DFT results

Zr3As2Se [Immm] / r2SCAN / magnetization M 0.00 Bohr magnetons per atom
YB$_{2}$C$_{2}$ [P4/mbm] / PBEsol, quasi-harmonic to first order / average linear thermal expansion coefficient at 300 K (PBEsol) 6.1 ppm/°C / average α$_{L}$ (PBEsol, 300–1000 K) 7.7 ppm/°C / average Grüneisen parameter at 300 K (PBEsol) 1.21 / (∂P/∂T)_V at 300 K from PBEsol 2.88 MPa/K / coefficient of linear thermal expansion parallel to the a axis at 300 K calculated with PBEsol 1.5 ppm/°C / axial thermal expansivity in the b direction at 300 K from DFT-PBEsol 1.5 ppm/°C
SrGaSi [P$\bar{6}$m2] / r²SCAN+rVV10 / cell volume per atom 23.6 Å3/atom
LaRhN [P4/mmm] / r2SCAN / cell volume per atom 18.0 Å3/atom
CsRbBr$_{5}$Cl [Pmc2$_{1}$], without spin polarization / r²SCAN+rVV10 / cell volume per atom 34.7 Å3/atom
AgGa(SeO$_{3}$)$_{2}$ [P$\bar{3}$m1], temperature: 300 / r2SCAN / largest eigenvalue of κ$_{lat}$ (r2SCAN, phonon BTE, T = 300 K) 1.81 W/m-K / minimum over directions of the lattice thermal conductivity κ$_{l}$ at 300 K from r2SCAN Boltzmann transport 0.54 W/m-K / highest-to-lowest directional ratio of lattice thermal conductivity κ$_{l}$ at 300 K obtained by solving the BTE with r2SCAN force constants 3.34 / κ$_{L}$ (avg., isotopically pure, 300 K, r2SCAN-BTE) 1.39 W/m-K / mean fractional phonon linewidth at T = 300 K from r²SCAN Boltzmann transport calculations 7.6 % / proportion of κ$_{L}$ due to wave-like phonon tunnelling at 300 K (Boltzmann equation, r2SCAN) 23 %
LiTiSi [P4/nmm] / r2SCAN / calculated density 3.08 g/cm3 / decomposition energy (negative if stable) 127 meV/atom / atomization energy per atom 4.09 eV/atom / total density of states (TDOS) at E$_{F}$ 0.46 per eV per atom
cubic double perovskite Sr$_{2}$GaSbO$_{6}$ / a calculation of effective masses (r²SCAN on HSE06's structure, without spin-orbit coupling) / mean hole effective mass m$_{h}$* 1.80 m0 / electron DOS mass 0.23 m0 / m*$_{e}$ along the lightest axis 0.24 m0 / electron effective mass in the heaviest direction 0.24 m0 / splitting between the lowest and next conduction bands at the conduction band minimum 4.07 eV / valence-band DOS effective mass 5.11 m0
MgGa2Ge2O8 [P-1] / r2SCAN / magnetization M 0.00 Bohr magnetons per atom
RbSiH$_{3}$ [R3m] / r2SCAN / formation energy -0.17 eV/atom
CsLaO$_{2}$ [P6$_{3}$/mmc] / r²SCAN, harmonic / frequency of the lowest-lying optic mode at the Brillouin-zone centre (r²SCAN, imaginary taken as negative) 33 cm^-1 / highest q = 0 phonon frequency from the analytic part of the r2SCAN dynamical matrix 431 cm^-1 / lowest wavenumber of the cell-doubling phonons calculated with r2SCAN (negative if imaginary) 19 cm^-1 / largest imaginary phonon frequency (r2SCAN, given as negative, 0 if none) 0 cm^-1 / upper limit of the r2SCAN phonon spectrum 459 cm^-1 / ⟨ω$_{ph}$⟩ (r2SCAN) 192 cm^-1
LaRhH3 [P21/m] / r2SCAN / calculated density 6.87 g/cm3 / decomposition energy (negative if stable) -24 meV/atom / atomization energy per atom 3.93 eV/atom